First-principles data

TiPb₂O₆ [C222, #21] | SevenNet-l3i5 (machine-learned potential) | ΔEf: -1.32 eV per atom
alpha-Pb₃V₂O₈ | DFT-PBE | ΔEf: -1.91 eV per atom; vs experiment: Pb3V2O8 (P21/c): formation enthalpy -2374 kJ/mol (298 K)
Ba₂CdHgO₄ [Pmn2₁, #31] | MACE-MPA-0 (machine-learned potential) | ΔEf: -1.75 eV per atom
Ti2P4Se [P-6m2] | PET-MAD-S 1.6 (machine-learned potential) | ΔEf: -0.14 eV per atom
Cu3Au-type Pt₃Zn | DFT-PBE | ΔEf: -0.32 eV per atom
ZrTiNbN₃ [Imm2, #44] | DFT-PBEsol | ΔEf: -1.69 eV per atom
MgPbO3 [Pm-3m] | MACE-MPA-0 (machine-learned potential) | ΔEf: -0.95 eV per atom
CrMoO₆ [P2₁/m, #11] | DFT-PBE (remark: doubtful: it includes the strain energy of another functional's geometry) | ΔEf: -1.66 eV per atom